With MS-B86bl, we obtain for Lu substituting for La (site 1 of 3) in La5Ru2Ga [Fmmm] (1 in 20) (remark: doubtful: it includes the strain energy of another functional's geometry) a substitutional energy of -0.2 eV.
With BEEF-vdW, we obtain for a Nb-for-W substitution (NbW) in ScWF₆ [Fm-3m] (1 in 4) (remark: doubtful: a missing or small moment may come from starting with too little spin, or none) a density of states within about 0.4 eV of the Fermi energy of 0.951 states/eV per atom.
With LDA, we obtain for a (010)-oriented surface of Ti₂Mo₃Si₃ [Ibam] (9.7 Å film) a density of states within about 0.2 eV of the Fermi energy of 0.768 states/eV per atom.
Calculations on Pd₂AuZn₆ [P-62m] with GGA-PBEsol yield an E_f of -0.3 eV per atom.
With r2SCAN+rVV10, we obtain for the (110) surface of MnRh2Ga [Fm-3m] (4.2 Å film) (remark: doubtful) a magnetic moment of 1.2 μ_B/atom.
With r2SCAN+SOC, we obtain for a (110)-oriented surface of Sc₂PtPd [Fm-3m] (9.2 Å film) a work function of 3.6 eV.
Calculations on the (010) surface of CeCoC2 [Cc] (7.8 Å film) with GGA-PBEsol yield a γ_surf of 1.6 J m⁻².
Calculations on a (110)-oriented surface of TiMnRuSn [F-43m] (4.3 Å film) with r²SCAN (remark: doubtful: it includes the strain energy of another functional's geometry) yield a γ_surf of 1.2 J m⁻².
With r²SCAN, we obtain for a (001)-oriented surface of Ir₈Rh₂Co [C2/m] (11.6 Å film) a mean nearest-neighbour (NN) spacing of 2.612 angstrom, a film thickness (nucleus to nucleus) of 10.70 angstrom and a smallest interatomic separation of 2.517 angstrom.
With PET-OMat-S (machine-learned potential), we obtain for a Pb-for-Al substitution (PbAl) in NiCuZnAl [P4mm] (1 in 8) a substitutional energy of 2.7 eV.
With HSE, we obtain for CuPbAsO₄ [P-1] a computed widest gap in the density of states around EF of 3.288 eV and a computed occupied-unoccupied gap of 3.288 eV.
With GGA-PBEsol, we obtain for V2Pd [P4/nmm] a lowest q = 0 optical phonon frequency ν_opt (minus sign if imaginary) of 87.97 cm-1.
With LDA, we obtain for a neutral Ga interstitial in Ba4Ga2O [P21/m] (28-atom cell) a density of states within about 0.4 eV of the Fermi energy of 0.659 states/eV per atom.
With GGA-PBEsol, we obtain for an Al-for-Si substitution (AlSi) in Ba₃Ga₃Si₂NbO₁₄ [P321] (1 in 4) a substitutional energy of 3.0 eV.
With HISS, we obtain for TaVFe [Imma] (remark: doubtful: it relaxed to a cell whose proportions differ from the given one's by over 8%) a cell volume per atom of 13 Å^3/atom.
With r²SCAN, we obtain for a neutral vacant Cu site (VCu) in FeAg₂CuO₄ [P2/m] (32-atom cell) an average displacement of first-nearest-neighbor atoms away from the defect site of 0.140 angstrom and a displacement d_max of the most displaced host atom of 0.146 angstrom.
Calculations on a (10-10)-oriented surface of CePtIn [P-62m] (19.5 Å film) with GGA-PBEsol yield a density of states within about 0.2 eV of the Fermi energy of 2.800 states/eV per atom.
Calculations on a (001)-oriented surface of Pd₄Ag₃ [I4/mmm] (14.0 Å film) with rev-vdW-DF2 yield a work function of 4.7 eV.
Calculations on a (100)-oriented surface of ordered In₀.₇₅Al₀.₂₅Sb [C2/m] (21.0 Å film) with SCAN+rVV10 yield a density of states within about 0.2 eV of the Fermi energy of 0.472 states/eV per atom.
With r²SCAN, we obtain for a neutral vacant Fe site (VFe) (site 1 of 3) in ScHf₂Fe₉ [R-3m] (36-atom cell) a density of states within about 0.4 eV of the Fermi energy of 0.598 states/eV per atom, a near-EF spin polarization of -35.42 %, a cell spin magnetic moment of 52.83 Bohr magnetons and a highest spin moment of any atom of 2.752 Bohr magnetons.
With HISS, we obtain for the (010) surface of Ta4CN [C2/m] (7.7 Å film) a work function of 3.5 eV.
Calculations on neutral antisite Sn on the Zr sublattice (SnZr) (6-fold site) in Zr₁₀NiSnSb₄ [C2] (32-atom cell) with r2SCAN-L yield a density of states within about 0.4 eV of the Fermi energy of 0.851 states/eV per atom.
With GGA-PBEsol, we obtain for a (11-20)-oriented surface of AuAgCuIn [P3m1] (6.0 Å film) a work function of 4.5 eV.
With r²SCAN, we obtain for a (100) film of Fe2Pt2Ni5 (about 12 Å thick (on the ordered crystal's own axes), with Mn for the outermost Ni) a density of states within about 0.2 eV of the Fermi energy of 0.704 states/eV per atom, a near-EF spin polarization of -53.35 % and a highest spin moment of any atom of 3.707 Bohr magnetons.